Computed values

When the reaction O-[C3H9Si]* + SiH2I2 → O-SiH2I* + [C3H9Si]I at a full inhibitor layer of (dimethylamino)trimethylsilane (bound by SiMe3(NMe2) + H* → SiC3H9* + C2H7N; 2.8 per nm²) on non-crystalline SiO2 with 4.1 surface OH groups per square nanometer (1.45 nm² cell) is calculated with HSE06-D3(BJ)//r2SCAN+rVV10 (remark: not checked against measurements; one patch of a glass that a learned potential made; the slab has a lower form), the TS energy relative to separated reactants is 1.76 eV, the activation barrier from the adsorbed state is 2.37 eV, the reaction energy with the products still adsorbed, referenced to the separated reactants is -0.20 eV and the E(separated products) − E(separated reactants) is 0.15 eV.
We ran r2SCAN+rVV10 on the reaction [C4H7O]* + MoO2Cl2 → Cl* + [C4H7O]MoO2Cl* at a full inhibitor layer of butanal (bound by butanal → C4H7O* + ½ H2; 5.4 per nm²), less one molecule per cell, on Pt (111), bare (1.67 nm² cell) (remark: not checked against measurements; the reference layer relaxed to a lower form; the top may be a constrained point on the way into the layer) and found that its TS energy relative to separated reactants is -0.14 eV.
We ran r2SCAN+rVV10 on the reaction ZrCp(NMe2)3 → Zr(NMe2)3* + C5H5* (ZrCp(NMe2)3 = (cyclopentadienyl)tris(dimethylamido)zirconium) on clean TiN(100) (1.16 nm² cell) (remark: this method missed its lab check on barriers; from a constrained structure, not a true saddle) and found that its TS energy relative to separated reactants is -1.26 eV.
When the reaction [C2H5S2]* + HfCl4 → Cl* + [C2H5S2]HfCl3 at a full inhibitor layer of 1,2-ethanedithiol (bound by ethanedithiol + OH* → C2H5S2* + H2O; 3.3 per nm²) on non-crystalline HfO2 with 6.7 surface OH groups per square nanometer (1.19 nm² cell) is calculated with HSE06-D3(BJ)//r2SCAN+rVV10 (remark: not checked against measurements; an unconfirmed saddle; one patch of a glass that a learned potential made), the TS energy relative to separated reactants is -0.79 eV and the activation barrier from the adsorbed state is 0.48 eV.